First-principles data

At the r2SCAN+rVV10 level, dicarbonyl(methylcyclopentadienyl)(nitrosyl)molybdenum adsorbed on methyl-terminated amorphous SiO2 with residual OH (2.8 Si-CH3 and 1.4 OH per nm²), a model of SiOCH (1.45 nm² surface unit cell) (remark: one patch of a glass that a learned potential made; the slab may have a lower form) shows a shortest distance from the molecule's O to the surface's H of 1.95 Å, a shortest distance from the molecule's N to the surface's H of 2.36 Å and a net Bader charge of the adsorbed molecule of 0.01 e. According to r2SCAN+rVV10, MoO2Cl2 adsorbed on a full inhibitor layer of butyltrihydroxysilane (bound by Si(nBu)(OH)3 + OH* → SiC4H11O3* + H2O; 3.6 per nm²), less one molecule per cell, on amorphous Al2O3 film surface with an areal OH density of 7.2/nm² (1.11 nm² surface unit cell) (remark: one patch of a glass that a learned potential made; the reference layer relaxed to a lower form; the slab has a lower form) has a shortest distance from the molecule's O to the surface's H of 1.72 Å, a shortest distance from the molecule's Mo to an inhibitor's O of 2.29 Å, a height of the precursor's Mo above the undisturbed layer's top heavy atom of -3.0 Å and a net Bader charge of the adsorbed molecule of -0.09 e. At the r2SCAN+rVV10 level, dicarbonyl(cyclopentadienyl)(ethyl)ruthenium adsorbed on amorphous HfO2 with 6.7 OH per nm² (1.19 nm² cell) (remark: one patch of a glass that a learned potential made) shows a shortest distance from the molecule's O to the surface's H of 2.13 Å and a net Bader charge of the adsorbed molecule of -0.02 e. At the r2SCAN+rVV10 level, Mo(CO)6 adsorbed on amorphous Ta2O5 film surface with an areal OH density of 4.7/nm² (1.27 nm² surface unit cell) (remark: one patch of a glass that a learned potential made; the slab has a lower form) shows a shortest distance from the molecule's O to the surface's H of 2.15 Å and a net Bader charge of the adsorbed molecule of -0.02 e. According to r2SCAN+rVV10, tricarbonyl(trimethylenemethane)ruthenium adsorbed on native oxide of molybdenum, modeled as amorphous MoO3 with 4.1 OH per nm² (1.46 nm² surface unit cell) (remark: one patch of a glass that a learned potential made) has a shortest distance from the molecule's O to the surface's H of 2.04 Å and a net Bader charge of the adsorbed molecule of 0.03 e. At the r2SCAN+rVV10 level, acetylacetone (enol) adsorbed on amorphous Si3N4 with 4.3 NH2 and 4.3 NH per nm² (1.16 nm² cell) (remark: one patch of a glass that a learned potential made; the slab has a lower form) shows a shortest distance from the molecule's O to the surface's H of 2.11 Å and a net Bader charge of the adsorbed molecule of 0.00 e. At the r2SCAN+rVV10 level, Mo(CO)6 adsorbed on AlN(0001) with a mixed 3:1 NH2:NH3 termination, one group on every top Al atom (1.00 nm² surface unit cell) (remark: the polar slab has an unscreened field) shows a shortest distance from the molecule's O to the surface's H of 2.59 Å and a net Bader charge of the adsorbed molecule of -0.03 e. At the r2SCAN+rVV10 level, MoO2Cl2 adsorbed on 4H-SiC(0001), with one OH on each top Si atom (0.98 nm² cell) (remark: on the hexagonally stacked one of this polytype's two terraces) shows a shortest distance from the molecule's O to the surface's H of 2.08 Å and a net Bader charge of the adsorbed molecule of 0.00 e.